Q: What does r2SCAN ΔSCF give for interstitial H in zinc-blende InP (space group F-43m) (charge +1, atom: P with 1 H at 1.42 Å and 3 In at 2.58 Å, 1.4 Å from the defect) (remark: such values missed their lab check, which had only other elements; one k-point can split like atoms by about 0.3 eV)?
A: The P 2p BE shift vs. pristine crystal is 1.01 eV, the P 2p BE shift due to initial-state effects, relative to the perfect lattice is 0.76 eV and the core-hole screening component of the phosphorus 2p XPS chemical shift vs. the defect-free crystal is 0.25 eV.

Q: What does r2SCAN+rVV10//rev-vdW-DF2 give for the reaction Al(C2H5)3Cl* + Cu* → Al(C2H5)2Cl* + Cu(C2H5)* on Al-terminated θ-CuAl2(001) (remark: this method puts whole depositions too far uphill; the surface itself rearranges)?
A: The ΔE$_{r}$ (each adsorbed species calculated separately) is -0.34 eV.

Q: What does RPBE//rev-vdW-DF2 give for HCOOH_ad on the molybdenum (110) facet already bearing Cp ligands at a surface density of 2.3 nm⁻² (1.75 nm² cell) (remark: the same calculation in rev-vdW-DF2 missed its lab check on clean surfaces)?
A: The E$_{ads}$ (negative if bound) is -0.33 eV.

Task: estimate the r2SCAN+rVV10 result for Hf(NEtMe)4 adsorbed on bare TiN(100) (coverage 0.56 per nm², intact).
Answer: Bader net charge on the adsorbed molecule or its fragments -0.23 e and adsorbate-induced work-function shift, Δφ -0.37 eV

Task: estimate the PBEsol ΔSCF on r2SCAN+rVV10 geometries result for a Ti atom (bonded to 4 O, and to Ru of the surface) of intact adsorbed Ti(OMe)4 on clean (110)-oriented RuAl surface (coverage 1.00 per nm²) (remark: its lab check passed, but had no case like this; its calibration, in a metal, may not carry over; less sure for a transition metal in a compound).
Answer: Ti 2p3/2 XPS peak position on a Fermi-referenced binding-energy scale calibrated with one measured line 455.07 eV

Task: estimate the HSE06 on r2SCAN geometries result for an In atom (bonded to 5 O; 2.57 Å from the defect) at interstitial H (charge +1; as a hydroxyl; nearest metals Zn at 2.5 Å, In at 2.6 Å, Ga at 2.7 Å, In at 2.8 Å and Zn at 2.9 Å) in amorphous In-Ga-Zn oxide (In:Ga:Zn = 1:1:4) (remark: such values missed their lab check, which had only other elements; a learned potential made the glass).
Answer: quadrupole coupling constant C_Q of ¹¹⁵In -251 MHz

Task: estimate the r2SCAN+rVV10//rev-vdW-DF2 result for RhF5 (space group P21/c) (remark: not checked against measurements; open d shells are described poorly without a U).
Answer: Δ$_{f}$H at T = 298 K, harmonic, referenced to Rh(s) + F$_{2}$(g) at p(F$_{2}$) = 1 bar -1.538 eV/atom

Task: estimate the DD-r2SCAN result for a S atom occupying a Si lattice site in 4H-CSi (space group P6$_{3}$mc) (on the quasi-cubic site of Si, net spin 0 μB at charge +2 and 1 μB at charge +1) (remark: the same atoms are lower as another defect; the carrier changes its orbital on the way; such barriers missed their lab check, and real ones can be far lower).
Answer: electron capture barrier from Marcus theory (initial charge state +2) 0.02 eV, height of the crossing point above the initial-state minimum in the configuration coordinate diagram, hole capture at q = +1 0.27 eV and nonradiative hole capture barrier in the Marcus approximation, charge state +1 before capture 0.23 eV

Task: estimate the r2SCAN+rVV10 result for HNMe2 adsorbed on amorphous SiO2 with 2.1 OSiMe3 and 2.1 OH per nm² (coverage 0.69 per nm², intact) (remark: distant slab atoms move, so it may depend on the cell's size; one small patch, and a learned potential made the glass; the surface is metastable, as it has a lower form).
Answer: shortest H-bond distance r(H···N), surface O-H donor 1.52 Å

Q: What does a mean-field microkinetic model on r2SCAN+rVV10//rev-vdW-DF2 (worse than guessing on published processes) give for thermal ALD of Rh on Rh(211) from Rh(acac)(CO)2, then H2O (doses: 10 Pa for 2 s then 100 Pa for 10 s, with 5 s purges, acac: acetylacetonate) (remark: this model missed its lab check; every site acts as a step edge in the model; the precursor already loosens a ligand as it lands; the model has no sink for the precursor's carbon, so any that stays limits growth; saturation is unsure, as dense layers rebuild the surface; the slab's lower magnetic state isn't used; self-limited growth)?
A: The net Rh growth per cycle at 200 °C is 3.9 atoms/nm², the net Rh growth per cycle at 300 °C is 3.9 atoms/nm² and the net Rh growth per cycle at 400 °C is 4.3 atoms/nm².

Task: estimate the HSE06 on r2SCAN+rVV10 geometries result for Ta substituting for Al at the 180° domain wall on (10$\bar{1}$0) in wurtzite AlN (the zigzag inversion boundary IDB*, charge +2, one defect per 185 Å² of wall) (remark: not checked against measurements; uncorrected for its images' field, which can attract the wall).
Answer: binding energy between defect and domain wall, E$_{b}$ > 0 for attraction 0.114 eV and absolute domain-to-domain energy difference of the defect 0.000 eV

Task: estimate the B2GP-PLYP-D3(BJ)//ωB97X-D3(BJ) result for the reaction BCl$_{2}$(g) → BCl(g) + Cl(g) (remark: not checked against measurements).
Answer: bond dissociation energy (BDE) at 0 K 3.52 eV

Task: estimate the optB88-vdW//rev-vdW-DF2 result for the reaction CoCl2* + Al* → AlCl* + CoCl* on Al/Co-terminated CoAl(110) (remark: this method puts whole depositions too far uphill; the program warned about an electronic state).
Answer: ΔE$_{r}$ (each adsorbed species calculated separately) -1.12 eV

Q: What does ωB97M-V//ωB97X-D3(BJ) give for the gas-phase dissociative ionization e⁻ + MoMeF2 → MoF2⁺ + CH3 + 2 e⁻ (remark: not checked against measurements)?
A: The thermochemical onset at 0 K is 11.31 eV.

Q: What does rev-vdW-DF2 with HSE06 band edges give for H on Se's site in monoclinic As2Se3 (space group P21/c) (on the 4e site with 2 As neighbours at a mean 2.41 Å, with the pure elements as reservoirs) (remark: not checked against measurements)?
A: The formation energy with the Fermi level at midgap is 1.21 eV and the most stable charge state with the Fermi level at midgap is 1 e.

Q: What does r2SCAN+rVV10 give for the band of the Ge-H stretch of GeH bonded to three Ge (9 modes per cell) on Ge(111), with one H on each top Ge atom (1.2 nm² cell)?
A: The mean bond length ⟨r⟩ of the stretching bonds is 1.544 Å and the Cartesian force constant of the bonded pair projected onto the bond axis is 14.9 eV/Å².

Task: estimate the HSE06 ΔSCF on r2SCAN+rVV10 geometries result for a surface O atom (bonded to 2 Al, and to C of the adsorbate; 0.9 Å below the adsorbate-free surface's top heavy atom) beside reacted CH2 (turned into CH3 (with H from the slab, on O)) on OH-terminated amorphous Al$_{2}$O$_{3}$ (7.2 OH nm⁻²) (coverage 0.90 per nm²) (remark: one small patch, and a learned potential made the glass; the surface is metastable, as it has a lower form; other products may be lower).
Answer: O 1s core-electron binding energy (CEBE) from the adsorbate-free substrate's vacuum level on a scale anchored to one measured line 537.63 eV and O 1s BE shift from the substrate signal 1.64 eV

Q: What does DFT-PBEsol give for C at the Rh(111)/β-Si$_{3}$N$_{4}$(0001) coincidence interface (one solute atom per 1.56 nm², matched at 25:3 surface cells, rotated by 30°, Si3N4 strained by 2% and 2%) (remark: the same calculation in r2SCAN missed its lab check; an idealized interface, with no sites tried inside the Si3N4; includes a transfer of charge that parted faces wouldn't have)?
A: The effect of solute on work of separation, per solute atom, Rice-Wang (positive = cohesion-enhancing, negative = embrittling), Si$_{3}$N$_{4}$-side fracture surface carrying the solute is 1.31 eV.

Q: What does DFT-PBEsol give for Al$_{3}$Sc (L12, Cu3Au structure type), Σ5 (210)[001] symmetric tilt GB, Ni on Sc site (one solute atom per 1.12 nm²) (remark: not checked against measurements)?
A: The Rice-Wang ΔW$_{sep}$ per solute, most favorable free-surface site on either side of the fracture (< 0 embrittling) is 0.00 eV.

Task: estimate the ωB97M-V//PBE0-D3(BJ) result for the gas-phase reaction SnH3(NHtBu) → SnH2 + tBuNH2 (remark: not checked against measurements).
Answer: Δ‡H at 298 K (one step) 200.1 kJ/mol, Gibbs free energy of activation at 298 K and 1 bar (one step) 200 kJ/mol, Gibbs free energy of activation at 500 K and 1 bar (one step) 200 kJ/mol and Gibbs free energy of activation at 700 K and 1 bar (one step) 200 kJ/mol

Task: estimate the r2SCAN+rVV10//rev-vdW-DF2 result for the reaction SiHN(CH3)2* → SiN(CH3)2* + H* on Ni-terminated δ-Ni2Si(100) (axes b < a < c) (remark: not checked against measurements).
Answer: ΔE$_{r}$ (each adsorbed species calculated separately) 0.28 eV

Task: estimate the ωB97X-D3(BJ) result for gaseous Nb(NH2NH)Cl4.
Answer: dipole moment μ 7.19 D

Task: estimate the r2SCAN+rVV10 result for an O atom (bonded to O, and to Co of the surface) of intact adsorbed O2 on bare (0001)-oriented cobalt surface (coverage 1.19 per nm²) (remark: at best metastable, as a reacted form is lower).
Answer: internuclear distance of the oxygen-oxygen bond 1.49 Å, adsorbate–surface O–Co bond length 1.78 Å and vertical offset Δz from the highest non-H atom of the pre-adsorption surface 1.9 Å

Task: estimate the RPBE ΔSCF on r2SCAN+rVV10 geometries result for a surface Ti atom (bonded to 7 Si, and to Cl and 2 Si of the adsorbate; 0.1 Å above the adsorbate-free surface's top heavy atom) beside reacted Si2Cl6 (split into Cl2Si2 (on Si and Ti), 3 × Cl (on Ti) and Cl (on Si and Ti)) on TiSi$_{2}$(001) (Strukturbericht C54, clean surface) (coverage 0.64 per nm²) (remark: its lab check passed, but had no case like this; the thin slab distorts; the surface is metastable, as it has a lower form; its calibration, in a metal, may not carry over; other products may be lower).
Answer: Ti 2p3/2 XPS peak position on a Fermi-referenced binding-energy scale calibrated with one measured line 454.00 eV

Q: What does RPBE//rev-vdW-DF2 give for the IrF$_{3}$/Ir(211) adsorption system (remark: the same calculation in rev-vdW-DF2 missed its lab check on binding energies; some starts fell apart, so it may be short-lived)?
A: The ΔG$_{ads}$ (harmonic approximation, 200 °C, 10 Pa) is -1.73 eV, the ΔG$_{ads}$ (harmonic approximation, 300 °C, 10 Pa) is -1.44 eV and the ΔG$_{ads}$ (harmonic approximation, 400 °C, 10 Pa) is -1.16 eV.

Task: estimate the r2SCAN-D4/SMD//B3LYP-D4 result for the aqueous cleavage of the Si-O bond of Si(OH)2-O in the ring Si(OH)2O(SiH2O)3 (a cluster model of SiO2) by water (3 further explicit waters, in pure water, associative path) (remark: this method missed its lab check; the change with temperature is unreliable).
Answer: per-bond log10 TST rate (rate in s⁻¹) in water alone at T = 80 °C 0.0 and per-bond log10 TST rate (rate in s⁻¹) in water alone at T = 160 °C 0.5

Task: estimate the LAK on r2SCAN geometries result for an O atom (bonded to 2 In and 2 Zn; 2.39 Å from the defect) at an O vacancy holding one H (charge +1; as H on metal; the missing O was bonded to 2 In and 1 Zn; nearest metals In at 2.1 Å, In at 2.1 Å, Zn at 2.3 Å, Ga at 2.9 Å and Zn at 3.1 Å) in amorphous-phase InGaZnO$_{4}$ (remark: such values missed their lab check; a learned potential made the glass; the structure isn't a minimum in HSE06).
Answer: ¹⁷O NMR quadrupolar coupling parameter C_Q 2.26 MHz

Task: estimate the rev-vdW-DF2 result for an adlayer of atomic O on Si-terminated Mo3Si(110) (1.35 nm² cell) (remark: not checked against measurements).
Answer: ΔE$_{f}$ per adsorbate at 0.7 nm^-2 vs. O$_{2}$(g), mean -3.09 eV

Task: estimate the ωB97M-V//ωB97X-D3(BJ) result for the gas-phase dissociation WSF3 → WSF2 + F (remark: not checked against measurements).
Answer: bond dissociation energy (BDE) at 0 K 4.83 eV

Q: What does DFT-r2SCAN give for an O atom (neighbours Zn at 1.95 Å (which has 3 O), Zn at 1.98 Å (4 O), Zn at 2.10 Å (3 O), In at 2.22 Å (6 O), Zn at 2.41 Å (4 O); 2.23 Å from the defect) at an O vacancy holding one H (charge -1; as H on metal; the missing O was bonded to 4 Zn; nearest metals Zn at 1.3 Å, Zn at 1.7 Å, Zn at 1.7 Å, Zn at 2.8 Å and In at 3.3 Å) in a-InZnO (In:Zn = 1:3) (remark: such values missed their lab check; a learned potential made the glass; it may ionize in a larger cell; metals trap two of the electrons, and in HSE06 such forms are almost never as stable as charge +1; includes a lasting rearrangement of the glass; the sign means little, as η is near 1)?
A: The ¹⁷O NMR quadrupolar coupling parameter C_Q is -1.96 MHz and the EFG asymmetry parameter η is 0.82.

Q: What does LAK + Landauer transport give for Al at the Σ27 (115)[1-10] symmetric tilt grain boundary in fcc Cu (substituting for Cu, 1.0 solute atoms per nm²) (remark: the same calculation in r2SCAN missed its lab check on pure metals' clean boundaries; may depend on the cell's size; may not be converged; the boundary changed form in its last relaxation)?
A: The increase in resistance-area product over the clean boundary is 0.015 fΩ m², the specific resistance is 0.140 fΩ m², the mean probability of electron backscattering at the interface is 13.6 % and the specific Landauer conductance (per unit area) is 0.9735 ×10¹⁵ S/m².

Task: estimate the RPBE on rescaled rev-vdW-DF2 geometries result for As substituting for one Al atom in the top layer of Al/Rh-terminated RhAl(110) (remark: the same calculation in rev-vdW-DF2 missed its lab check on pure metals).
Answer: ΔE for host + AsH$_{3}$(g) → host with As in place of one Al + 3/2 H$_{2}$(g) + Al(s) 0.09 eV and energy of segregation from the corresponding site 4.3 Å deep to this site (negative if favorable) -2.13 eV